Computed values

4H-SiC in P63mc, O on C's site next to interstitial H, 4H polytype, charge -1, C1 symmetry, atom: the defect's O, with 2 Si as neighbours / r²SCAN / maximum eigenvalue of the atom's 3×3 on-site Hessian block (all other atoms frozen): 46.4 eV/Å² / on-site force constant along the intermediate principal axis (all other atoms fixed): 7.59 eV/Å² / on-site force constant along the softest direction (all other atoms fixed): 6.00 eV/Å²
monoclinic ZrO2 in P21/c, Ta on Zr's site next to interstitial H, charge 0, C1 symmetry, atom: the defect's H, with 1 Ta, 2 O and 1 Zr as neighbours / r²SCAN / maximum eigenvalue of the atom's 3×3 on-site Hessian block (all other atoms frozen): 13.0 eV/Å² / on-site force constant along the intermediate principal axis (all other atoms fixed): 5.61 eV/Å² / on-site force constant along the softest direction (all other atoms fixed): 3.49 eV/Å² / decrease in harmonic zero-point energy on replacing hydrogen with deuterium: 73 meV
wurtzite aluminum nitride, nitrogen-on-aluminum antisite, charge +2, C3v symmetry, atom: the defect's N, with 4 N as neighbours / r²SCAN / maximum eigenvalue of the atom's 3×3 on-site Hessian block (all other atoms frozen): 21.2 eV/Å² / on-site force constant along the intermediate principal axis (all other atoms fixed): 20.0 eV/Å² / on-site force constant along the softest direction (all other atoms fixed): 19.9 eV/Å²
α-quartz silicon dioxide in #154, substitutional carbon on the oxygen site next to substitutional sulfur on the oxygen site, charge +1, C1 symmetry, atom: the defect's C, with 1 S and 2 Si as neighbours / r²SCAN / maximum eigenvalue of the atom's 3×3 on-site Hessian block (all other atoms frozen): 35.8 eV/Å² / on-site force constant along the intermediate principal axis (all other atoms fixed): 23.5 eV/Å² / on-site force constant along the softest direction (all other atoms fixed): 6.95 eV/Å²
ordered Hf<sub>0.5</sub>Zr<sub>0.5</sub>O<sub>2</sub> in #7, substitutional carbon on the oxygen site next to substitutional carbon on the oxygen site, polar orthorhombic phase, Hf and Zr in alternate (001) planes, charge +2, at a 3-fold site of O, C1 symmetry, atom: one of the defect's two C, with 1 C, 2 Hf and 1 Zr as neighbours / r²SCAN / maximum eigenvalue of the atom's 3×3 on-site Hessian block (all other atoms frozen): 81.1 eV/Å² / on-site force constant along the intermediate principal axis (all other atoms fixed): 15.0 eV/Å² / on-site force constant along the softest direction (all other atoms fixed): 5.37 eV/Å²
monoclinic hafnia in #14, hydrogen interstitial defect next to a nitrogen interstitial defect, charge 0, C1 symmetry, atom: the defect's N, with 1 H, 1 O and 3 Hf as neighbours / r²SCAN / maximum eigenvalue of the atom's 3×3 on-site Hessian block (all other atoms frozen): 51.1 eV/Å² / on-site force constant along the intermediate principal axis (all other atoms fixed): 24.4 eV/Å² / on-site force constant along the softest direction (all other atoms fixed): 14.9 eV/Å²
β-silicon nitride, substitutional carbon on the nitrogen site next to a hydrogen interstitial defect, charge 0, Cs symmetry, atom: the defect's C, with 1 H and 3 Si as neighbours / r²SCAN / maximum eigenvalue of the atom's 3×3 on-site Hessian block (all other atoms frozen): 40.2 eV/Å² / on-site force constant along the intermediate principal axis (all other atoms fixed): 35.3 eV/Å² / on-site force constant along the softest direction (all other atoms fixed): 34.2 eV/Å²
2H-tungsten diselenide, substitutional phosphorus on the selenium site next to a hydrogen interstitial defect, 2H polytype, at the measured lattice, charge 0, C3v symmetry, atom: the defect's H, with 1 P as neighbours / r²SCAN / maximum eigenvalue of the atom's 3×3 on-site Hessian block (all other atoms frozen): 21.5 eV/Å² / on-site force constant along the intermediate principal axis (all other atoms fixed): 1.46 eV/Å² / on-site force constant along the softest direction (all other atoms fixed): 1.44 eV/Å² / decrease in harmonic zero-point energy on replacing hydrogen with deuterium: 66 meV